Calculated properties

Formula & Space group & Theory & Formation energy from the elements [eV per atom] \\
\hline
Be$_4$SiC$_3$ & P-4m2, #115 & DFT-r2SCAN & -0.3 \\
intermetallic MnFe & P4/mmm, #123 & DFT-r2SCAN & 0.1 \\
silver manganese oxide (Ag$_4$Mn$_3$O$_8$) & R-3m, #166 & r2SCAN+U & -1.2 \\
Cs$_2$N$_4$O$_3$ & P-42$_1$m, #113 & r2SCAN+rVV10 & -0.7 \\